Computed values

Calculations on orthorhombic Ag1 As1 Se1 (Pnma, No. 62) with Meep, on r2SCAN+rVV10 yield a contrast of the mask's dense lines of 99.1 % and a mask's difference in best focus between two pitches of 6.4 nm.
Calculations on tetragonal Co1 Ge4 Mn1 (I4/m, No. 87) with Meep, on r2SCAN yield a contrast of the mask's dense lines of 91.2 % and a mask's difference in best focus between two pitches of 12.6 nm.
Calculations on La4IrO7 (C2/m) with Meep, on r2SCAN yield a contrast of the mask's dense lines of 99.8 % and a mask's difference in best focus between two pitches of 14.9 nm.
With Meep, on r2SCAN, we obtain for monoclinic Mg5 Ru1 (C2/m, No. 12) a contrast of the mask's dense lines of 94.4 % and a mask's difference in best focus between two pitches of 18.9 nm.
With Meep, on r2SCAN+rVV10, we obtain for orthorhombic Ba3 Bi1 Sn4 (Cmc21, No. 36) a contrast of the mask's dense lines of 93.1 % and a mask's difference in best focus between two pitches of 15.0 nm.
With Meep, on r2SCAN, we obtain for Sc5Tc (C2/m) a contrast of the mask's dense lines of 94.3 % and a mask's difference in best focus between two pitches of 14.1 nm.
Calculations on Zr2B (R-3m) with Meep, on r2SCAN yield a contrast of the mask's dense lines of 93.5 % and a mask's difference in best focus between two pitches of 9.8 nm.
Calculations on tetragonal Ga2 Ir2 Na1 (P4/nmm, No. 129) with Meep, on r2SCAN yield a contrast of the mask's dense lines of 96.0 % and a mask's difference in best focus between two pitches of 10.8 nm.
With Meep, on r2SCAN, we obtain for monoclinic Au4 In1 Li1 (C2/m, No. 12) a contrast of the mask's dense lines of 95.9 % and a mask's difference in best focus between two pitches of 9.3 nm.
Calculations on Hf2Ni2Si3 (Cmcm) with Meep, on r2SCAN yield a contrast of the mask's dense lines of 93.8 % and a mask's difference in best focus between two pitches of 6.1 nm.
Calculations on orthorhombic Bi2 In2 Sn3 (Pnnm, No. 58) with Meep, on r2SCAN+rVV10 yield a contrast of the mask's dense lines of 93.7 % and a mask's difference in best focus between two pitches of 19.4 nm.
Calculations on monoclinic C3 Ho2 W2 (C2/m, No. 12) with Meep, on r2SCAN yield a contrast of the mask's dense lines of 96.5 % and a mask's difference in best focus between two pitches of 5.7 nm.
Calculations on monoclinic In4 Mg7 Pr3 (C2/m, No. 12) with Meep, on r2SCAN+rVV10 yield a contrast of the mask's dense lines of 93.8 % and a mask's difference in best focus between two pitches of 18.7 nm.
Calculations on tetragonal Fe1 Li1 P1 (P4/nmm, No. 129) with Meep, on r2SCAN yield a contrast of the mask's dense lines of 97.6 % and a mask's difference in best focus between two pitches of 5.8 nm.
Calculations on hexagonal Cr1 Rh3 (P-6m2, No. 187) with Meep, on r2SCAN yield a contrast of the mask's dense lines of 91.9 % and a mask's difference in best focus between two pitches of 15.2 nm.
With Meep, on r2SCAN+rVV10, we obtain for SrLa5Bi6 (C2/m) a contrast of the mask's dense lines of 92.7 % and a mask's difference in best focus between two pitches of 11.3 nm.
With Meep, on r2SCAN, we obtain for rhombohedral Hf1 Lu1 N2 (R-3m, No. 166) a contrast of the mask's dense lines of 99.9 % and a mask's difference in best focus between two pitches of 12.5 nm.
Calculations on hexagonal Al7 C3 N3 (P63mc, No. 186) with Meep, on r2SCAN yield a contrast of the mask's dense lines of 99.5 % and a mask's difference in best focus between two pitches of 13.6 nm.
Calculations on hexagonal Ag3 Al2 Ba1 (P6/mmm, No. 191) with Meep, on r2SCAN+rVV10 yield a contrast of the mask's dense lines of 94.5 % and a mask's difference in best focus between two pitches of 13.9 nm.
With Meep, on r2SCAN, we obtain for monoclinic Mo1 Ru2 (C2/m, No. 12) a contrast of the mask's dense lines of 90.7 % and a mask's difference in best focus between two pitches of 14.7 nm.
With Meep, on r2SCAN, we obtain for La3Ni4As4 (Immm) a contrast of the mask's dense lines of 94.7 % and a mask's difference in best focus between two pitches of 6.4 nm.
Calculations on hexagonal Bi3 Sr5 (P63/mcm, No. 193) with Meep, on r2SCAN+rVV10 yield a contrast of the mask's dense lines of 94.4 % and a mask's difference in best focus between two pitches of 14.2 nm.
With Meep, on r2SCAN, we obtain for tetragonal Fe3 Ni12 Rh1 (P4/mmm, No. 123) a contrast of the mask's dense lines of 94.7 % and a mask's difference in best focus between two pitches of 9.5 nm.
With Meep, on r2SCAN, we obtain for η-carbide-type Ti4Cu2O a contrast of the mask's dense lines of 92.7 % and a mask's difference in best focus between two pitches of 12.3 nm.